Calculated properties

Q: What does GGA-PBEsol give for the type A step (close-packed edge, {100}-type riser) between (111) terraces of Al [Fm-3m, No. 225] (unreconstructed, one layer high, from the vicinal (335) surface with terraces 9.0 Å wide, for the Al atom with 7 neighbours within 3.41 Å)?
A: The outward displacement from the bulk site (normal to the vicinal surface) is -0.07 Å and the mean change in its bond lengths from the bulk is -1.0 %.

Q: What does r²SCAN give for a (100) slab of Ga2O3 [C2/m, No. 12] (β-gallia-type structure, axes b < c < a, β = 104°, 17.9 Å slab, relaxed in the 1×1 cell, cut between atomic planes 1.83 Å apart, with O outermost on both sides, for the Ga atom 0.27 Å below the outermost atom)?
A: The outward displacement from the bulk site is -0.11 Å, the lateral displacement from the bulk site is 0.07 Å, the Bader charge is 1.96 e and the shortest Ga-O distance is 1.897 Å.

Q: What does GGA-PBEsol give for the B step (close-packed, with a triangular microfacet) on the N-ended (111) surface of TiN [Fm-3m] (unreconstructed, one layer high, from the vicinal (331) surface with terraces 6.0 Å wide, second lowest-energy edge termination in PBEsol at midway chemical potentials, whose least coordinated atom is N with 2 neighbours, with 0.33 more N atoms per period than the crystal and its terraces would have, for the N atom with 2 neighbours within 2.53 Å)?
A: The outward displacement from the bulk site (normal to the vicinal surface) is 0.01 Å and the mean change in its bond lengths from the bulk is -14.4 %.

Task: estimate the GGA-PBEsol result for the [010]-oriented step edge on the (100) face of Ir [Fm-3m, No. 225] (unreconstructed, one layer high, from the vicinal (401) surface with terraces 7.7 Å wide, for the Ir atom with 6 neighbours within 3.25 Å).
Answer: outward displacement from the bulk site (normal to the vicinal surface) -0.18 Å, mean change in its bond lengths from the bulk -3.4 % and centre of its occupied d states (relative to the Fermi level) -2.73 eV

Task: estimate the GGA-PBEsol result for the close-packed B-type step (triangular microfacet) on the (111) surface of Cu [Fm-3m, No. 225] (unreconstructed, one layer high, from the vicinal (775) surface with terraces 13.8 Å wide, for the Cu atom with 7 neighbours within 3.03 Å).
Answer: outward displacement from the bulk site (normal to the vicinal surface) -0.12 Å, mean change in its bond lengths from the bulk -1.8 % and centre of its occupied d states (relative to the Fermi level) -2.43 eV

Q: What does GGA-PBEsol give for the [011]-oriented step edge on the (100) face of Rh [Fm-3m, No. 225] (unreconstructed, one layer high, from the vicinal (5 -1 1) surface with terraces 6.7 Å wide, for the Rh atom with 10 neighbours within 3.20 Å)?
A: The outward displacement from the bulk site (normal to the vicinal surface) is 0.05 Å, the mean change in its bond lengths from the bulk is -0.4 % and the centre of its occupied d states (relative to the Fermi level) is -2.73 eV.

Q: What does r²SCAN give for a (100) slab of CoSi2 [Fm-3m, No. 225] (fluorite-type structure, 15.9 Å slab, relaxed in the 1×1 cell, cut between atomic planes 1.33 Å apart, with Co outermost on one side and Si on the other, on the side cut with Co outermost, for the outermost Co atom) (remark: r2SCAN probably overstates the clean faces' magnetism)?
A: The outward displacement from the bulk site is -0.09 Å, the lateral displacement from the bulk site is 0.00 Å, the Bader charge is -0.74 e, the shortest Co-Si distance is 2.249 Å and the atomic magnetic moment is 0.49 μB.

Task: estimate the GGA-PBEsol result for the step along [001] on the (110) surface of Mo [Im-3m] (unreconstructed, one layer high, from the vicinal (310) surface with terraces 4.4 Å wide, for the Mo atom with 13 neighbours within 3.25 Å).
Answer: outward displacement from the bulk site (normal to the vicinal surface) 0.03 Å, mean change in its bond lengths from the bulk -0.5 % and centre of its occupied d states (relative to the Fermi level) -2.92 eV